r2SCAN run on tetragonal La2MgIr4P3 [P-4m2] finished: interband part of Im ε(ω) at a photon energy of 0.5 eV = 20, interband part of Im ε(ω) at a photon energy of 0.75 eV = 32, interband part of Im ε(ω) at a photon energy of 1 eV = 23, interband part of Im ε(ω) at a photon energy of 1.25 eV = 20, interband part of Im ε(ω) at a photon energy of 1.5 eV = 18, interband part of Im ε(ω) at a photon energy of 2 eV = 15
r2SCAN run on PtCu2Zn [P4/mmm] finished: interband part of Im ε(ω) at a photon energy of 3 eV = 10, interband part of Im ε(ω) at a photon energy of 5 eV = 6.3
r2SCAN+rVV10 run on monoclinic CaIn2SnTe4 [P2/m] finished: interband part of Im ε(ω) at a photon energy of 3 eV = 13, interband part of Im ε(ω) at a photon energy of 5 eV = 8.3
r2SCAN run on Pd5Zn [Cmmm] finished: interband part of Im ε(ω) at a photon energy of 0.5 eV = 87, interband part of Im ε(ω) at a photon energy of 0.75 eV = 59, interband part of Im ε(ω) at a photon energy of 1 eV = 52, interband part of Im ε(ω) at a photon energy of 1.25 eV = 37, interband part of Im ε(ω) at a photon energy of 1.5 eV = 30, interband part of Im ε(ω) at a photon energy of 2 eV = 18
r2SCAN run on tetragonal CoNiSi4 [P4/mmm] finished: interband part of Im ε(ω) at a photon energy of 3 eV = 17, interband part of Im ε(ω) at a photon energy of 5 eV = 11
r2SCAN run on tetragonal SrCaLa2Co [P4/mmm] finished: interband part of Im ε(ω) at a photon energy of 0.5 eV = 64, interband part of Im ε(ω) at a photon energy of 0.75 eV = 37, interband part of Im ε(ω) at a photon energy of 1 eV = 34, interband part of Im ε(ω) at a photon energy of 1.25 eV = 27, interband part of Im ε(ω) at a photon energy of 1.5 eV = 18, interband part of Im ε(ω) at a photon energy of 2 eV = 15
r2SCAN run on Ba2Au3Sn [Pmm2] finished: interband part of Im ε(ω) at a photon energy of 0.5 eV = 26, interband part of Im ε(ω) at a photon energy of 0.75 eV = 26, interband part of Im ε(ω) at a photon energy of 1 eV = 30, interband part of Im ε(ω) at a photon energy of 1.25 eV = 22, interband part of Im ε(ω) at a photon energy of 1.5 eV = 16, interband part of Im ε(ω) at a photon energy of 2 eV = 11
r2SCAN run on La2Pt4AuSi3 [P-4m2] finished: interband part of Im ε(ω) at a photon energy of 0.5 eV = 64, interband part of Im ε(ω) at a photon energy of 0.75 eV = 48, interband part of Im ε(ω) at a photon energy of 1 eV = 34, interband part of Im ε(ω) at a photon energy of 1.25 eV = 22, interband part of Im ε(ω) at a photon energy of 1.5 eV = 16, interband part of Im ε(ω) at a photon energy of 2 eV = 12
r2SCAN+rVV10 run on orthorhombic YSb3 [Pmm2] finished: interband part of Im ε(ω) at a photon energy of 0.5 eV = 57, interband part of Im ε(ω) at a photon energy of 0.75 eV = 48, interband part of Im ε(ω) at a photon energy of 1 eV = 41, interband part of Im ε(ω) at a photon energy of 1.25 eV = 29, interband part of Im ε(ω) at a photon energy of 1.5 eV = 24, interband part of Im ε(ω) at a photon energy of 2 eV = 28
r2SCAN run on MoAl [Fd-3m] finished: interband part of Im ε(ω) at a photon energy of 0.5 eV = 67, interband part of Im ε(ω) at a photon energy of 0.75 eV = 64, interband part of Im ε(ω) at a photon energy of 1 eV = 51, interband part of Im ε(ω) at a photon energy of 1.25 eV = 50, interband part of Im ε(ω) at a photon energy of 1.5 eV = 39, interband part of Im ε(ω) at a photon energy of 2 eV = 18
r2SCAN run on Y3Pt4Ga7 [C2/m] finished: interband part of Im ε(ω) at a photon energy of 0.5 eV = 82, interband part of Im ε(ω) at a photon energy of 0.75 eV = 60, interband part of Im ε(ω) at a photon energy of 1 eV = 46, interband part of Im ε(ω) at a photon energy of 1.25 eV = 38, interband part of Im ε(ω) at a photon energy of 1.5 eV = 30, interband part of Im ε(ω) at a photon energy of 2 eV = 19
r2SCAN run on tetragonal TiRh3Zn2 [P4/mmm] finished: interband part of Im ε(ω) at a photon energy of 3 eV = 22, interband part of Im ε(ω) at a photon energy of 5 eV = 8.9
r2SCAN+rVV10 run on cubic La6Bi2ON [Fm-3m] finished: interband part of Im ε(ω) at a photon energy of 3 eV = 11, interband part of Im ε(ω) at a photon energy of 5 eV = 8.3
r2SCAN run on orthorhombic Hf3Rh5 [Pbam] finished: interband part of Im ε(ω) at a photon energy of 3 eV = 18, interband part of Im ε(ω) at a photon energy of 5 eV = 15
r2SCAN run on monoclinic Y4Pd3Pt [Pm] finished: interband part of Im ε(ω) at a photon energy of 0.5 eV = 45, interband part of Im ε(ω) at a photon energy of 0.75 eV = 47, interband part of Im ε(ω) at a photon energy of 1 eV = 35, interband part of Im ε(ω) at a photon energy of 1.25 eV = 25, interband part of Im ε(ω) at a photon energy of 1.5 eV = 18, interband part of Im ε(ω) at a photon energy of 2 eV = 14
r2SCAN run on hexagonal Ba2Sr3InAl5 [P-6m2] finished: interband part of Im ε(ω) at a photon energy of 0.5 eV = 52, interband part of Im ε(ω) at a photon energy of 0.75 eV = 43, interband part of Im ε(ω) at a photon energy of 1 eV = 36, interband part of Im ε(ω) at a photon energy of 1.25 eV = 23, interband part of Im ε(ω) at a photon energy of 1.5 eV = 15, interband part of Im ε(ω) at a photon energy of 2 eV = 18
r2SCAN run on orthorhombic BaCu4Ge2 [Cmmm] finished: interband part of Im ε(ω) at a photon energy of 3 eV = 8.0, interband part of Im ε(ω) at a photon energy of 5 eV = 6.7
r2SCAN+rVV10 run on trigonal Rb3Ag2PdCl9 [P-3m1] finished: interband part of Im ε(ω) at a photon energy of 0.5 eV = 20, interband part of Im ε(ω) at a photon energy of 0.75 eV = 25, interband part of Im ε(ω) at a photon energy of 1 eV = 18, interband part of Im ε(ω) at a photon energy of 1.25 eV = 7.3, interband part of Im ε(ω) at a photon energy of 1.5 eV = 5.6, interband part of Im ε(ω) at a photon energy of 2 eV = 3.0
r2SCAN run on tetragonal Pt2CuAl [P4/mmm] finished: interband part of Im ε(ω) at a photon energy of 0.5 eV = 19, interband part of Im ε(ω) at a photon energy of 0.75 eV = 33, interband part of Im ε(ω) at a photon energy of 1 eV = 54, interband part of Im ε(ω) at a photon energy of 1.25 eV = 52, interband part of Im ε(ω) at a photon energy of 1.5 eV = 33, interband part of Im ε(ω) at a photon energy of 2 eV = 22
r2SCAN+rVV10 run on La4BiNSe2 [Cmcm] finished: interband part of Im ε(ω) at a photon energy of 0.5 eV = 38, interband part of Im ε(ω) at a photon energy of 0.75 eV = 10, interband part of Im ε(ω) at a photon energy of 1 eV = 8.3, interband part of Im ε(ω) at a photon energy of 1.25 eV = 5.9, interband part of Im ε(ω) at a photon energy of 1.5 eV = 4.3, interband part of Im ε(ω) at a photon energy of 2 eV = 5.6
r2SCAN run on hexagonal tricopper silicide [P63/mmc] finished: interband part of Im ε(ω) at a photon energy of 0.5 eV = 18, interband part of Im ε(ω) at a photon energy of 0.75 eV = 7.2, interband part of Im ε(ω) at a photon energy of 1 eV = 10, interband part of Im ε(ω) at a photon energy of 1.25 eV = 8.2, interband part of Im ε(ω) at a photon energy of 1.5 eV = 8.2, interband part of Im ε(ω) at a photon energy of 2 eV = 7.3
r2SCAN run on tetragonal Y2Pd9In [P4/mmm] finished: interband part of Im ε(ω) at a photon energy of 0.5 eV = 68, interband part of Im ε(ω) at a photon energy of 0.75 eV = 35, interband part of Im ε(ω) at a photon energy of 1 eV = 23, interband part of Im ε(ω) at a photon energy of 1.25 eV = 16, interband part of Im ε(ω) at a photon energy of 1.5 eV = 18, interband part of Im ε(ω) at a photon energy of 2 eV = 23
r2SCAN run on MgRh2Ge2 [I4/mmm] finished: interband part of Im ε(ω) at a photon energy of 3 eV = 11, interband part of Im ε(ω) at a photon energy of 5 eV = 8.2
r2SCAN run on orthorhombic PdPt3Cu2 [Fddd] finished: interband part of Im ε(ω) at a photon energy of 0.5 eV = 139, interband part of Im ε(ω) at a photon energy of 0.75 eV = 101, interband part of Im ε(ω) at a photon energy of 1 eV = 81, interband part of Im ε(ω) at a photon energy of 1.25 eV = 60, interband part of Im ε(ω) at a photon energy of 1.5 eV = 39, interband part of Im ε(ω) at a photon energy of 2 eV = 22
r2SCAN run on hexagonal Lu3Ni8Al [P63/mmc] finished: interband part of Im ε(ω) at a photon energy of 3 eV = 11, interband part of Im ε(ω) at a photon energy of 5 eV = 6.1
r2SCAN+rVV10 run on orthorhombic BaPd2Sb [Pmmn] finished: interband part of Im ε(ω) at a photon energy of 3 eV = 6.2, interband part of Im ε(ω) at a photon energy of 5 eV = 7.2
r2SCAN run on hexagonal Nb4InB2P [P-6m2] finished: interband part of Im ε(ω) at a photon energy of 3 eV = 16, interband part of Im ε(ω) at a photon energy of 5 eV = 13
r2SCAN run on orthorhombic Pd3Au2Ge [Cmmm] finished: interband part of Im ε(ω) at a photon energy of 3 eV = 9.5, interband part of Im ε(ω) at a photon energy of 5 eV = 6.8
r2SCAN run on tetragonal Zr2CrZn [P4/mmm] finished: interband part of Im ε(ω) at a photon energy of 0.5 eV = 32, interband part of Im ε(ω) at a photon energy of 0.75 eV = 36, interband part of Im ε(ω) at a photon energy of 1 eV = 30, interband part of Im ε(ω) at a photon energy of 1.25 eV = 29, interband part of Im ε(ω) at a photon energy of 1.5 eV = 25, interband part of Im ε(ω) at a photon energy of 2 eV = 22
r2SCAN run on orthorhombic HoPt2Si [Pnma] finished: interband part of Im ε(ω) at a photon energy of 0.5 eV = 36, interband part of Im ε(ω) at a photon energy of 0.75 eV = 28, interband part of Im ε(ω) at a photon energy of 1 eV = 21, interband part of Im ε(ω) at a photon energy of 1.25 eV = 22, interband part of Im ε(ω) at a photon energy of 1.5 eV = 20, interband part of Im ε(ω) at a photon energy of 2 eV = 21
r2SCAN run on tetragonal ScRu2Al [P4/mmm] finished: interband part of Im ε(ω) at a photon energy of 0.5 eV = 54, interband part of Im ε(ω) at a photon energy of 0.75 eV = 23, interband part of Im ε(ω) at a photon energy of 1 eV = 20, interband part of Im ε(ω) at a photon energy of 1.25 eV = 17, interband part of Im ε(ω) at a photon energy of 1.5 eV = 12, interband part of Im ε(ω) at a photon energy of 2 eV = 7.0
r2SCAN run on orthorhombic La2Ag3Zn [Pmm2] finished: interband part of Im ε(ω) at a photon energy of 0.5 eV = 86, interband part of Im ε(ω) at a photon energy of 0.75 eV = 55, interband part of Im ε(ω) at a photon energy of 1 eV = 46, interband part of Im ε(ω) at a photon energy of 1.25 eV = 32, interband part of Im ε(ω) at a photon energy of 1.5 eV = 25, interband part of Im ε(ω) at a photon energy of 2 eV = 8.8